DFT results

Formula  Space group  System  Functional  Remark  Result  experiment
21R-CSi  -  -  PBE+D3  -  calculated smallest direct gap 3.183 eV  CSi (3C, F-43m): smallest direct gap = 6.0 eV (298 K)
PtTi  R-3m, #166  -  PET-OMAD-S (machine-learned potential)  -  formation energy -0.61 eV per atom  -
AlN  -  +1.5% axial strain along [11-20] at fixed cross-section  DFT-PBEsol  -  calculated band gap 3.94 eV  unstrained AlN (adamantine, P63mc): band gap = 6.2 eV (300 K)
V2TaTiC4  P2/c  -  DFT-r2SCAN  -  density of states within about 0.4 eV of the Fermi level 0.407 states/eV per atom  -
In2AlAs3  I-4m2  -1% uniaxial strain along [110]  DFT-r2SCAN  -  volume 26.4 Å³ per atom  -
Ge2PbSi5  R3m, #160  -  SevenNet-0 (machine-learned potential)  without LO-TO splitting  highest zone-center phonon frequency 430 cm⁻¹  -
CdMgTe3Zn  P3m1, #156  -  DFT-PBE  -  volume 33.4 Å³ per atom  -
TaS2  R-3m  -  DFT (LDA)  doubtful: it includes the strain energy of another functional's geometry  energy relative to the trigonal prismatic (2H) structure 34.76 meV/atom  -